First-principles data

When the etch step (*P)2(*PF)GaF → the surface without it + GaF(g) (GaF leaving; once the site has reacted with 1 F2) on bare GaP(110) (1.25 nm² cell) is calculated with rev-vdW-DF2//r2SCAN+rVV10 (remark: not checked against measurements; it's only for a move to another site), the reaction energy (to the adsorbed products, before desorption) is 1.46 eV.